Relaxed structures from a DFT study of an ordered monolayer of the alkyne C20H38 (R-C≡CH → RCC* + ½ H2, R = octadecyl) on bare Co(0001)

They can include metastable forms, forms that only their symmetry keeps from distorting, and reference structures, such as a clean host or a free molecule. Many lattices were held, and may come from another functional. Learned potentials proposed many of the starting structures, and made any amorphous part.

A slab (40 C, 28 Co and 74 H atoms, net moment 42.4 μB), relaxed in rev-vdW-DF2 with the first 14 atoms held:
142
Lattice="-8.6217 -2.1333 0 0 -4.2666 0 0 0 48" pbc="T T F"
Co -6.158 -4.978 1
Co -3.695 -4.978 1
Co -7.39 -2.844 1
Co -4.927 -2.844 1
Co -2.463 -2.844 1
Co 0 -2.844 1
Co -1.232 -0.711 1
Co -7.39 -5.689 3.001
Co -6.158 -3.556 3.001
Co -3.695 -3.555 3.001
Co -1.232 -3.555 3.001
Co -4.927 -1.422 3.001
Co -2.463 -1.422 3.001
Co 0 -1.422 3.001
Co -6.163 -4.974 5.01
Co -3.693 -4.952 5.006
Co -0.015 -2.867 5.031
Co -7.371 -2.835 5.001
Co -4.912 -2.839 5.028
Co -1.234 -0.694 4.991
Co -2.44 -2.852 5.064
Co -8.559 -3.573 6.896
Co -2.51 -1.397 6.944
Co -7.359 -5.672 6.999
Co -6.134 -3.595 6.993
Co -3.726 -3.526 7.02
Co -4.874 -1.404 6.968
Co -1.215 -3.463 7.255
C -1.223 -0.781 8.161
C -6.2 -2.075 8.266
C -5.049 -2.717 8.574
C -0.848 -2.043 8.597
H -3.513 -3.761 9.675
C -4.325 -3.031 9.858
C -0.233 -2.346 9.94
H -8.601 -5.548 10.026
H -7.891 -3.93 9.951
H -3.819 -2.096 10.171
H -5.755 -4.448 10.67
C -5.23 -3.529 10.995
H -1.435 -0.861 10.965
C -1.068 -1.892 11.137
H -6.013 -2.768 11.183
H -1.96 -2.535 11.232
H -3.69 -4.592 12.089
C -4.439 -3.799 12.281
H -8.02 -3.39 12.349
C -0.256 -1.952 12.424
H -8.438 -5.099 12.526
H -3.861 -2.892 12.548
H -5.956 -5.05 13.199
C -5.308 -4.195 13.479
H -1.482 -0.615 13.615
H -5.995 -3.36 13.718
H -1.933 -2.323 13.724
C -1.063 -1.639 13.677
H -3.886 -1.187 14.52
C -4.506 -4.563 14.733
H -8.353 -4.915 14.919
H -3.793 -3.747 14.968
H -8.062 -3.173 14.986
C -0.246 -1.8 14.954
H -6.137 -5.604 15.705
C -5.38 -4.836 15.962
H -1.935 -2.429 16.125
H -5.952 -3.921 16.214
C -1.078 -1.734 16.228
H -1.519 -0.725 16.35
H -4.07 -1.978 16.954
C -4.602 -5.304 17.196
H -8.386 -5.21 17.28
H -3.812 -4.564 17.439
C -0.287 -2.12 17.474
H -8.11 -3.507 17.663
H -6.301 -1.963 18.163
C -5.484 -5.528 18.427
H -1.992 -2.967 18.479
H -5.982 -4.578 18.702
C -1.157 -2.278 18.716
H -1.63 -1.31 18.974
H -4.228 -2.757 19.359
H -8.511 -5.898 19.634
C -4.73 -1.811 19.641
C -0.397 -2.823 19.922
H -3.918 -1.11 19.92
H -8.211 -4.253 20.205
H -6.449 -2.741 20.566
H -2.114 -3.769 20.823
C -5.625 -2.059 20.857
C -1.296 -3.085 21.126
H -6.111 -5.378 21.158
H -1.79 -2.142 21.433
H -4.389 -3.596 21.753
H -0.055 -0.356 22.003
C -4.886 -2.654 22.058
C -0.558 -3.687 22.319
H -4.07 -1.97 22.365
H -8.368 -5.136 22.636
H -6.615 -3.605 22.945
H -2.287 -4.654 23.183
C -5.794 -2.929 23.258
C -1.47 -3.978 23.507
H -6.284 -1.988 23.573
H -1.965 -3.042 23.83
H -4.573 -4.487 24.139
H -0.244 -1.271 24.368
C -5.065 -3.546 24.453
C -0.74 -0.337 24.694
H -4.245 -2.871 24.771
H -8.546 -6.061 25.021
H -6.8 -4.499 25.33
C -5.977 -3.828 25.648
H -2.47 -1.311 25.552
C -1.654 -0.635 25.88
H -6.465 -2.887 25.968
H -2.153 -3.967 26.203
H -4.755 -5.39 26.514
H -0.425 -2.192 26.744
C -5.247 -4.451 26.837
C -0.926 -1.26 27.068
H -4.426 -3.778 27.155
H -0.114 -0.581 27.396
H -6.967 -5.423 27.722
H -2.647 -2.248 27.928
C -6.15 -4.743 28.035
C -1.842 -1.56 28.254
H -6.646 -3.809 28.36
H -2.352 -0.63 28.566
H -4.905 -2.025 28.881
H -0.605 -3.098 29.131
C -5.401 -5.361 29.216
H -4.586 -4.679 29.521
C -1.112 -2.168 29.45
H -0.307 -1.48 29.77
H -7.111 -2.079 30.149
H -2.841 -3.151 30.348
C -6.29 -5.661 30.421
C -2.03 -2.461 30.636
H -6.748 -4.74 30.817
H -2.501 -1.538 31.012
H -5.718 -1.865 31.236
H -1.478 -2.922 31.47

A slab (40 C, 28 Co and 74 H atoms, net moment 42.5 μB), relaxed in rev-vdW-DF2 with the first 14 atoms held:
142
Lattice="-8.6217 -2.1333 0 0 -4.2666 0 0 0 48" pbc="T T F"
Co -6.158 -4.978 1
Co -3.695 -4.978 1
Co -7.39 -2.844 1
Co -4.927 -2.844 1
Co -2.463 -2.844 1
Co 0 -2.844 1
Co -1.232 -0.711 1
Co -7.39 -5.689 3.001
Co -6.158 -3.556 3.001
Co -3.695 -3.555 3.001
Co -1.232 -3.555 3.001
Co -4.927 -1.422 3.001
Co -2.463 -1.422 3.001
Co 0 -1.422 3.001
Co -8.619 -4.96 5.01
Co -6.161 -4.959 5.015
Co -3.68 -4.975 5.011
Co -4.935 -2.841 5.01
Co -2.457 -2.833 4.975
Co -7.413 -2.856 5.067
Co -1.206 -0.724 5.061
Co -3.686 -3.503 6.933
Co -1.271 -3.54 6.929
Co -7.344 -5.692 6.969
Co -6.117 -3.536 7.006
Co -4.99 -1.423 6.952
Co -2.475 -1.439 6.988
Co -0.013 -1.337 7.316
C -8.612 -5.06 8.227
C -3.664 -5.026 8.205
C -4.752 -4.276 8.499
C -0.401 -4.168 8.673
H -6.272 -3.121 9.453
C -5.337 -3.648 9.726
H -1.82 -0.973 9.861
C -1.029 -4.486 10.017
H -4.626 -2.864 10.044
H -1.531 -3.563 10.378
H -6.181 -5.476 10.488
H -8.217 -3.79 10.707
C -5.632 -4.603 10.878
H -3.743 -1.413 11.13
C -0.056 -0.727 11.084
H -7.862 -2.128 11.225
H -6.33 -4.087 11.556
C -4.441 -5.056 11.719
H -3.859 -4.172 12.042
H -1.507 -1.777 12.296
C -0.733 -0.998 12.432
H -5.51 -2.446 12.601
H -1.272 -4.355 12.767
C -4.958 -1.55 12.941
H -7.811 -4.456 13.164
H -5.713 -5.182 13.444
C -8.371 -3.571 13.522
H -3.184 -2.656 13.527
H -7.619 -2.773 13.678
C -3.923 -1.965 13.977
H -3.35 -1.078 14.309
H -1.101 -2.634 14.709
H -5.138 -3.529 14.843
C -0.401 -1.791 14.861
C -4.583 -2.633 15.181
H -1.021 -0.941 15.211
H -7.335 -5.083 15.564
H -5.348 -1.947 15.596
H -2.853 -3.723 15.891
C -8.016 -4.299 15.953
H -7.377 -3.425 16.182
C -3.614 -3.023 16.29
H -3.056 -2.128 16.624
H -0.661 -3.568 17.003
H -4.855 -4.569 17.156
C -0.052 -2.674 17.239
C -4.309 -3.665 17.487
H -0.768 -1.913 17.61
H -5.082 -2.972 17.874
H -6.94 -5.877 17.972
H -2.577 -4.725 18.229
C -7.688 -5.154 18.356
H -7.117 -4.25 18.641
C -3.35 -4.031 18.615
H -2.804 -3.124 18.941
H -0.301 -0.256 19.307
H -4.582 -1.311 19.491
C -8.364 -5.744 19.596
C -4.043 -4.666 19.816
H -0.506 -2.898 19.969
H -4.822 -3.975 20.195
H -6.624 -2.516 20.358
H -2.304 -1.439 20.571
C -7.399 -6.085 20.733
C -3.084 -5.016 20.95
H -6.857 -5.171 21.043
H -2.547 -4.103 21.272
H 0 -1.224 21.642
H -4.308 -2.3 21.832
C -8.086 -2.439 21.952
C -3.777 -1.383 22.153
H -0.246 -3.879 22.322
H -4.562 -4.962 22.526
H -6.341 -3.46 22.725
H -2.034 -2.408 22.919
C -7.128 -2.773 23.096
C -2.82 -1.721 23.293
H -6.598 -1.854 23.413
H -2.288 -0.803 23.61
H -8.346 -4.324 23.991
H -4.038 -3.271 24.186
C -7.817 -3.404 24.307
C -3.507 -2.352 24.501
H -8.605 -2.718 24.676
H -4.292 -1.665 24.877
H -6.076 -4.427 25.091
H -1.759 -3.373 25.256
C -6.863 -3.737 25.456
C -2.541 -2.684 25.635
H -6.334 -2.818 25.773
H -2.005 -1.764 25.939
H -8.093 -5.28 26.347
H -3.747 -4.228 26.561
C -7.563 -4.361 26.664
C -3.207 -3.309 26.86
H -8.351 -3.67 27.023
H -3.981 -2.618 27.25
H -5.845 -5.401 27.474
H -1.447 -4.331 27.571
C -6.622 -4.693 27.823
C -2.212 -3.639 27.972
H -6.079 -3.779 28.13
H -1.666 -2.72 28.253
H -7.886 -6.197 28.727
C -7.337 -5.289 29.038
H -3.403 -0.909 28.966
C -2.855 -4.252 29.214
H -8.106 -4.575 29.392
H -3.576 -3.555 29.673
H -5.625 -2.091 29.868
H -2.102 -4.503 29.978
C -6.39 -5.631 30.188
H -5.862 -4.734 30.549
H -6.931 -1.803 31.041

A slab (40 C, 28 Co and 74 H atoms, net moment 41.9 μB), relaxed in rev-vdW-DF2 with the first 14 atoms held:
142
Lattice="-8.6217 -2.1333 0 0 -4.2666 0 0 0 48" pbc="T T F"
Co -6.158 -4.978 1
Co -3.695 -4.978 1
Co -7.39 -2.844 1
Co -4.927 -2.844 1
Co -2.463 -2.844 1
Co 0 -2.844 1
Co -1.232 -0.711 1
Co -7.39 -5.689 3.001
Co -6.158 -3.556 3.001
Co -3.695 -3.555 3.001
Co -1.232 -3.555 3.001
Co -4.927 -1.422 3.001
Co -2.463 -1.422 3.001
Co 0 -1.422 3.001
Co -6.155 -4.957 4.961
Co -3.682 -4.94 5.038
Co -7.405 -2.847 5.026
Co -4.905 -2.835 5.036
Co -2.489 -2.832 5.015
Co -0.014 -2.813 5.018
Co -1.21 -0.71 5.027
Co -7.338 -5.661 6.896
Co -6.138 -3.561 6.912
Co -4.964 -1.411 6.949
Co -1.246 -3.572 6.952
Co -2.425 -1.421 6.969
Co -8.576 -3.57 7.335
Co -3.708 -3.578 7.322
C -8.575 -6.221 8.243
C -3.73 -1.991 8.264
C -8.073 -4.993 8.645
C -3.415 -4.988 8.693
C -7.393 -4.671 9.948
H -2.174 -3.752 9.91
H -6.828 -3.728 9.854
C -2.929 -4.542 10.057
H -6.653 -5.472 10.152
H -4.587 -3.229 10.545
H -2.413 -1.135 10.525
H -0.533 -1.699 10.856
C -3.996 -4.026 11.036
C -8.374 -4.57 11.118
H -4.701 -4.842 11.283
H -0.265 -3.408 11.256
H -2.702 -2.624 12.056
H -7.148 -3.192 12.231
C -3.346 -3.485 12.317
C -7.689 -4.143 12.41
H -6.913 -4.885 12.687
H -2.661 -4.253 12.729
H -5.05 -2.329 13
H -0.841 -1.128 13.262
C -4.33 -3.064 13.413
C -0.035 -1.821 13.574
H -4.934 -3.939 13.72
H -0.534 -2.781 13.809
H -3.085 -1.555 14.347
H -7.452 -2.462 14.561
C -3.647 -2.461 14.645
C -7.981 -3.399 14.824
H -2.885 -3.173 15.023
H -7.195 -4.103 15.164
H -5.387 -1.415 15.4
H -1.126 -0.31 15.616
C -4.611 -2.108 15.782
C -0.326 -0.99 15.971
H -5.153 -3.02 16.099
H -0.836 -1.928 16.263
H -3.403 -4.819 16.686
H -7.748 -5.843 16.884
C -3.929 -1.475 16.998
C -8.268 -2.505 17.189
H -3.139 -2.159 17.369
H -7.474 -3.188 17.553
H -5.684 -4.736 17.772
H -1.407 -3.653 17.965
C -4.89 -5.414 18.144
C -0.608 -4.327 18.332
H -5.41 -2.072 18.463
H -1.121 -0.99 18.648
H -3.694 -3.845 19.04
H -8.032 -4.893 19.217
C -4.209 -4.773 19.356
C -8.545 -5.821 19.537
H -3.41 -1.181 19.724
H -7.744 -2.228 19.904
H -5.967 -3.781 20.138
H -1.682 -2.699 20.316
C -5.167 -4.455 20.505
C -0.88 -3.37 20.683
H -5.679 -5.383 20.825
H -1.39 -4.298 21.005
H -3.971 -2.883 21.396
H -8.302 -3.931 21.56
C -4.483 -3.812 21.714
C -0.191 -2.725 21.883
H -3.681 -4.485 22.079
H -8.01 -5.53 22.248
H -6.239 -2.821 22.504
H -1.945 -1.733 22.671
C -5.437 -3.495 22.867
C -1.143 -2.407 23.034
H -5.949 -4.424 23.186
H -1.654 -3.335 23.356
H -4.237 -1.925 23.754
H -8.56 -2.971 23.911
C -4.747 -2.855 24.072
C -0.448 -1.766 24.233
H -3.943 -3.529 24.431
H -8.266 -4.573 24.592
H -6.497 -1.865 24.877
H -2.196 -0.773 25.034
C -5.695 -2.543 25.231
C -1.394 -1.451 25.39
H -6.205 -3.472 25.55
H -1.907 -2.38 25.708
H -4.485 -5.247 26.116
H -0.182 -4.157 26.273
C -4.993 -1.911 26.434
C -0.694 -0.82 26.592
H -4.188 -2.588 26.781
H -8.513 -3.632 26.942
H -6.728 -5.181 27.265
H -2.433 -4.09 27.406
C -5.928 -1.601 27.605
C -1.636 -0.51 27.754
H -6.442 -2.529 27.921
H -2.153 -1.438 28.064
H -4.691 -4.328 28.478
H -0.414 -3.234 28.645
C -5.206 -5.25 28.803
C -0.929 -4.16 28.961
H -4.407 -1.673 29.136
H -0.131 -0.58 29.302
H -6.93 -4.24 29.684
H -2.67 -3.16 29.819
C -6.127 -4.935 29.981
C -1.869 -3.854 30.126
H -6.608 -5.849 30.368
H -2.353 -4.772 30.499
H -5.572 -4.47 30.811
H -1.331 -3.391 30.969

A slab (20 C, 16 Co and 37 H atoms, net moment 24.8 μB), relaxed in rev-vdW-DF2 with the first 8 atoms held:
73
Lattice="-4.9267 0 0 0 -4.2666 0 0 0 48" pbc="T T F"
Co -2.463 -2.844 1
Co 0 -2.844 1
Co -3.695 -0.711 1
Co -1.232 -0.711 1
Co -3.695 -3.555 3.001
Co -1.232 -3.555 3.001
Co -2.463 -1.422 3.001
Co 0 -1.422 3.001
Co -0.005 -2.857 5.023
Co -2.45 -2.839 5.037
Co -3.696 -0.724 5.028
Co -1.247 -0.711 5.018
Co -3.603 -3.582 6.972
Co -1.228 -3.591 7.029
Co -2.507 -1.434 7.035
Co -0.017 -1.375 6.971
C -0.007 -2.885 8.193
C -3.806 -2.175 8.515
H -2.513 -0.945 9.74
C -3.281 -1.731 9.86
H -0.023 -0.411 10.216
H -2.768 -2.593 10.335
C -4.428 -1.23 10.749
H -0.242 -2.046 10.855
H -3.288 -4.165 12.032
C -3.994 -0.746 12.132
H -0.839 -3.812 12.429
H -3.436 -1.548 12.656
C -0.267 -0.319 12.98
H -0.956 -1.18 13.087
H -4.179 -3.17 14.27
C -4.844 -4.049 14.368
H -1.756 -2.935 14.588
H -4.262 -0.544 14.924
C -1.159 -3.665 15.172
H -1.807 -0.289 15.286
H -0.231 -2.174 16.442
C -0.866 -3.075 16.551
H -2.737 -2.006 16.712
H -0.268 -3.796 17.143
C -2.137 -2.714 17.319
H -2.765 -3.619 17.429
H -1.263 -1.194 18.591
C -1.886 -2.103 18.697
H -3.774 -1.054 18.822
H -1.29 -2.808 19.309
C -3.174 -1.751 19.44
H -3.793 -2.663 19.552
H -2.322 -0.215 20.706
C -2.939 -1.128 20.816
H -4.83 -0.083 20.941
H -2.337 -1.823 21.435
C -4.228 -0.781 21.557
H -4.845 -1.693 21.668
H -3.369 -3.515 22.822
C -3.988 -0.16 22.933
H -0.95 -3.376 23.072
H -3.386 -0.858 23.548
C -0.345 -4.077 23.683
H -0.964 -0.721 23.797
H -4.397 -2.55 24.942
C -0.091 -3.461 25.058
H -1.965 -2.39 25.234
H -4.409 -4.162 25.662
C -1.363 -3.109 25.825
H -1.993 -4.014 25.929
H -0.448 -1.624 27.098
C -1.087 -2.52 27.208
H -2.965 -1.43 27.413
H -0.493 -3.244 27.797
C -2.354 -2.155 27.977
H -2.981 -3.044 28.155
H -2.121 -1.707 28.956

A slab (20 C, 16 Co and 37 H atoms, net moment 25.5 μB), relaxed in rev-vdW-DF2 with the first 8 atoms held:
73
Lattice="2.4633 4.2666 0 -4.9267 0 0 0 0 48" pbc="T T F"
Co -2.463 1.422 1
Co 0 1.422 1
Co -1.232 3.555 1
Co 1.232 3.555 1
Co -3.695 0.711 3.001
Co -1.232 0.711 3.001
Co -2.463 2.844 3.001
Co 0 2.844 3.001
Co -2.453 1.413 5.011
Co -0.001 1.424 5.047
Co -1.226 3.552 5.029
Co 1.227 3.555 5.043
Co -1.195 0.69 7.028
Co -3.693 0.785 6.986
Co -2.526 2.803 6.971
Co -0.008 2.849 7.043
C -1.222 3.543 8.237
C -2.38 4.196 8.526
H -1.434 1.037 9.576
C -0.654 0.283 9.794
H 1.265 3.641 10.113
H 0.892 1.592 10.566
C 0.235 0.785 10.941
H -0.636 3.584 10.916
C -1.39 3.972 11.622
H -0.427 1.246 11.696
H -2.041 3.112 11.876
H -2.585 1.122 12.657
C -3.188 0.225 12.9
H 0.998 3.182 12.964
H -3.974 0.574 13.596
C 0.162 3.48 13.623
H -0.416 2.554 13.815
H -1.215 0.694 14.769
C 0.713 4.008 14.949
H -2.417 2.807 15.002
H -0.13 4.262 15.62
C 1.649 3.033 15.66
H 1.126 2.068 15.812
H -4.72 0.251 16.861
C -2.77 3.546 17.007
H -0.954 2.372 17.054
C -1.822 2.578 17.71
H 1.296 3.761 17.668
H -2.331 1.603 17.847
H -0.823 4.06 18.931
H 0.497 1.92 19.107
C -1.327 3.082 19.065
H -2.194 3.282 19.724
C -0.373 2.116 19.763
H -0.875 1.137 19.894
H 0.615 3.598 20.992
C 0.117 2.616 21.121
H -2.981 1.462 21.158
C -3.852 1.651 21.815
H -0.752 2.808 21.779
H -4.35 0.669 21.939
H -2.861 3.123 23.056
H -1.539 0.986 23.22
C -3.365 2.144 23.177
H 0.689 2.336 23.831
C -2.417 1.168 23.869
H -2.92 0.187 23.973
H -1.431 2.614 25.149
C -1.942 1.635 25.245
H -0.122 0.473 25.284
C -1.006 0.64 25.927
H -2.819 1.815 25.897
H 0.949 3.928 26
C -0.557 1.088 27.317
H -0.023 2.053 27.272
H 0.119 0.353 27.782
H -1.422 1.222 27.987

A slab (20 C, 16 Co and 37 H atoms, net moment 25.3 μB), relaxed in rev-vdW-DF2 with the first 8 atoms held:
73
Lattice="2.4633 4.2666 0 -4.9267 0 0 0 0 48" pbc="T T F"
Co -2.463 1.422 1
Co 0 1.422 1
Co -1.232 3.555 1
Co 1.232 3.555 1
Co -3.695 0.711 3.001
Co -1.232 0.711 3.001
Co -2.463 2.844 3.001
Co 0 2.844 3.001
Co -2.454 1.428 5.036
Co -0.006 1.415 4.997
Co -1.232 3.555 5.014
Co 1.242 3.561 5.033
Co -1.265 0.691 7.025
Co -3.692 0.791 6.968
Co 0.069 2.802 6.952
Co -2.452 2.851 7.028
C -1.225 3.552 8.193
C -0.063 4.212 8.49
H -1.017 0.937 9.674
C -1.862 0.24 9.814
H 0.734 2.342 9.957
H -2.602 0.775 10.433
C 1.06 3.22 10.544
H -2.762 3.176 10.55
H -0.596 3.197 11.934
H 0.549 0.952 12.019
C 0.508 3.109 11.967
H 0.863 3.962 12.578
H -2.939 1.714 12.713
C 0.884 1.797 12.654
H -0.815 1.708 13.991
C 0.289 1.635 14.053
H -2.091 3.742 14.058
C -4.258 0.313 14.719
H 0.61 2.477 14.695
H -3.155 0.25 14.805
H -1.063 0.181 16.009
C 0.039 0.116 16.098
H -2.338 2.222 16.084
H 0.335 0.95 16.763
C -2.051 3.055 16.755
H -0.949 2.992 16.855
H 1.128 2.91 18.023
H -2.608 0.687 18.112
C -2.697 2.848 18.125
C -2.327 1.521 18.783
H -2.413 3.682 18.795
H -1.226 1.459 18.892
H -4.083 1.384 20.038
C -2.983 1.318 20.149
H -0.442 3.422 20.147
H -2.701 2.152 20.819
C -0.159 4.259 20.815
H 0.94 4.192 20.929
H -1.922 4.132 22.062
H -0.743 1.905 22.206
C -0.822 4.069 22.178
H -3.007 0.645 22.841
C -0.462 2.752 22.862
H 0.637 2.688 22.979
H -2.226 2.643 24.111
C -1.126 2.583 24.228
H -1.054 0.419 24.302
C -0.764 1.28 24.936
H -0.848 3.437 24.875
H 0.337 1.214 25.042
H -2.511 1.183 26.204
C -1.411 1.139 26.315
H 1.159 3.23 26.451
H -1.135 2.011 26.935
C 1.446 4.12 27.036
H -2.391 4.073 27.192
H 0.963 4.043 28.023

A slab (20 C, 20 Co and 37 H atoms, net moment 31.1 μB), relaxed in rev-vdW-DF2 with the first 10 atoms held:
77
Lattice="-6.1583 -2.1333 0 0 -4.2666 0 0 0 48" pbc="T T F"
Co -3.695 -4.978 1
Co -4.927 -2.844 1
Co -2.463 -2.844 1
Co 0 -2.844 1
Co -1.232 -0.711 1
Co -4.927 -5.689 3.001
Co -3.695 -3.555 3.001
Co -1.232 -3.555 3.001
Co -2.463 -1.422 3.001
Co 0 -1.422 3.001
Co -6.153 -4.967 5.033
Co -3.696 -4.973 5.013
Co -4.93 -2.847 5.029
Co -2.469 -2.849 5.028
Co -1.223 -0.719 5.027
Co -4.915 -5.703 6.944
Co -3.733 -3.575 7.012
Co -1.139 -3.584 6.981
Co -0.021 -1.455 7.046
Co -2.463 -1.365 6.968
C -2.503 -2.882 8.164
C -1.364 -2.216 8.543
H -5.572 -2.52 9.539
H -4.942 -4.151 9.771
C -0.939 -1.866 9.95
C -5.697 -3.436 10.153
H -1.685 -1.138 10.331
H -1.062 -2.776 10.571
H -3.879 -1.646 11.242
H -3.269 -3.284 11.504
C -5.42 -3.115 11.619
C -4.023 -2.554 11.861
H -0.015 -0.257 11.988
H -5.558 -4.029 12.23
H -2.207 -5.03 12.992
H -1.613 -2.407 13.264
C -3.768 -2.223 13.329
C -2.371 -1.673 13.603
H -4.523 -5.757 13.677
H -3.928 -3.133 13.942
H -0.561 -4.161 14.751
H -6.14 -3.676 15.028
C -2.135 -1.344 15.075
H -2.89 -4.873 15.413
C -0.737 -0.803 15.362
H -2.309 -2.252 15.685
H -5.084 -5.433 16.523
H -4.515 -2.819 16.795
C -0.509 -0.475 16.835
C -5.267 -2.076 17.129
H -1.261 -3.998 17.168
H -0.692 -1.382 17.445
H -3.456 -4.58 18.3
H -2.888 -1.966 18.57
C -5.04 -1.755 18.605
C -3.641 -5.49 18.904
H -5.793 -5.28 18.939
H -5.225 -2.665 19.21
H -1.829 -3.734 20.088
C -3.419 -5.174 20.381
H -1.266 -1.121 20.362
C -2.02 -4.645 20.69
H -4.173 -4.432 20.713
H -3.608 -1.818 20.983
H -0.218 -2.89 21.896
C -1.812 -4.329 22.17
H -5.817 -2.411 22.172
C -0.416 -3.802 22.494
H -2.567 -3.587 22.495
H -2.007 -0.973 22.769
H -4.763 -4.174 23.721
C -0.218 -3.487 23.977
H -4.205 -1.567 24.023
C -4.977 -5.093 24.291
H -0.977 -2.747 24.294
H -0.415 -4.399 24.571
H -4.859 -4.86 25.361

A slab (20 C, 20 Co and 37 H atoms, net moment 31.2 μB), relaxed in rev-vdW-DF2 with the first 10 atoms held:
77
Lattice="-6.1583 -2.1333 0 0 -4.2666 0 0 0 48" pbc="T T F"
Co -3.695 -4.978 1
Co -4.927 -2.844 1
Co -2.463 -2.844 1
Co 0 -2.844 1
Co -1.232 -0.711 1
Co -4.927 -5.689 3.001
Co -3.695 -3.555 3.001
Co -1.232 -3.555 3.001
Co -2.463 -1.422 3.001
Co 0 -1.422 3.001
Co -6.155 -4.979 5.034
Co -3.7 -4.987 5.024
Co -4.93 -2.835 5.032
Co -2.452 -2.848 5.029
Co -1.227 -0.703 5.016
Co -4.914 -5.713 7.04
Co -3.778 -3.578 6.972
Co -1.191 -3.575 7.03
Co -2.463 -1.365 6.97
Co -0.01 -1.431 6.95
C -2.418 -2.877 8.186
C -3.577 -2.229 8.514
H -5.075 -5.448 9.653
C -4.172 -1.797 9.831
H -2.71 -4.492 10.058
H -4.52 -2.702 10.368
H -1.511 -2.41 10.516
C -3.162 -5.281 10.686
C -2.059 -1.865 11.309
H -0.546 -0.33 11.446
H -3.715 -4.766 11.493
H -2.514 -2.637 11.959
C -1.072 -1.029 12.124
H -5.687 -4.674 12.191
H -1.628 -4.658 12.838
C -0.056 -1.869 12.894
H -4.635 -2.525 12.968
H -0.593 -2.538 13.594
C -5.197 -3.17 13.672
H -3.68 -4.708 13.817
H -5.732 -2.476 14.348
C -4.212 -4.007 14.487
H -2.647 -2.516 14.547
H -4.773 -4.645 15.197
C -3.193 -3.169 15.256
H -1.651 -4.682 15.36
H -3.725 -2.482 15.943
C -2.191 -4.005 16.05
H -0.639 -2.501 16.135
H -2.737 -4.667 16.749
C -1.182 -3.167 16.833
H -5.797 -2.547 16.927
H -1.722 -2.495 17.526
C -0.177 -4.005 17.62
H -4.779 -4.64 17.706
H -0.721 -0.403 18.319
C -5.324 -5.304 18.404
H -3.776 -2.544 18.498
H -5.863 -4.629 19.096
C -4.322 -1.877 19.193
H -2.786 -4.625 19.306
H -4.869 -2.549 19.881
C -3.319 -5.311 19.991
H -1.74 -2.518 20.045
H -3.865 -4.66 20.699
C -2.303 -1.887 20.759
H -0.8 -0.341 20.928
H -2.836 -2.592 21.423
H -5.913 -4.675 21.588
C -1.32 -1.061 21.588
H -1.883 -4.714 22.319
C -0.287 -1.912 22.325
H -4.89 -2.52 22.483
H -0.81 -2.617 22.996
C -5.43 -3.234 23.127
H -4.681 -3.888 23.605
H -5.922 -2.651 23.923

A slab (20 C, 20 Co and 37 H atoms, net moment 31.1 μB), relaxed in rev-vdW-DF2 with the first 10 atoms held:
77
Lattice="-6.1583 -2.1333 0 0 -4.2666 0 0 0 48" pbc="T T F"
Co -3.695 -4.978 1
Co -4.927 -2.844 1
Co -2.463 -2.844 1
Co 0 -2.844 1
Co -1.232 -0.711 1
Co -4.927 -5.689 3.001
Co -3.695 -3.555 3.001
Co -1.232 -3.555 3.001
Co -2.463 -1.422 3.001
Co 0 -1.422 3.001
Co -3.687 -4.981 5.027
Co -4.934 -2.851 5.026
Co -2.461 -2.837 5.013
Co -0.003 -2.833 5.031
Co -1.227 -0.713 5.028
Co -1.244 -3.567 6.942
Co -5.02 -5.715 6.981
Co -6.139 -3.586 7.044
Co -3.697 -3.495 6.971
Co -2.427 -1.439 7.016
C -3.661 -5.01 8.167
C -4.804 -4.351 8.546
H -0.657 -0.439 9.584
H -1.229 -2.1 9.738
C -5.243 -4.019 9.954
C -0.506 -1.375 10.16
H -4.523 -3.268 10.341
H -5.091 -4.927 10.57
H -2.432 -3.983 11.352
H -2.951 -1.405 11.439
C -0.819 -1.136 11.636
C -2.251 -4.937 11.886
H -0.11 -0.391 12.052
H -0.64 -2.071 12.203
H -4.665 -5.235 13.212
H -4.313 -3.501 13.192
C -2.565 -4.777 13.373
C -4.026 -4.456 13.675
H -1.913 -3.992 13.806
H -2.296 -1.45 13.897
H -0.132 -3.126 15.001
H -0.141 -1.358 15.073
C -4.326 -4.396 15.174
C -5.818 -4.39 15.503
H -3.836 -3.51 15.62
H -3.865 -5.278 15.663
H -1.713 -3.56 16.774
H -2.058 -1.83 16.92
C -6.109 -4.473 17.002
C -1.415 -2.641 17.317
H -5.481 -5.273 17.444
H -5.8 -3.534 17.5
H -3.355 -4.186 18.524
H -3.833 -2.497 18.744
C -1.693 -2.835 18.807
C -3.126 -3.271 19.105
H -0.995 -3.598 19.206
H -1.465 -1.9 19.356
H -5.012 -4.93 20.296
C -3.379 -3.541 20.588
H -5.526 -3.258 20.551
H -2.655 -4.3 20.946
C -4.797 -4.021 20.891
H -3.168 -2.624 21.172
H -0.496 -3.583 22.105
C -5.025 -4.317 22.373
H -1.014 -1.913 22.366
H -4.291 -5.077 22.707
C -0.276 -2.672 22.697
H -4.807 -3.407 22.966
H -2.143 -4.37 23.939
C -0.487 -2.97 24.182
H -2.65 -2.689 24.217
H -5.911 -5.865 24.506
C -1.902 -3.45 24.499
H -0.261 -2.06 24.769
H -2.031 -3.666 25.571
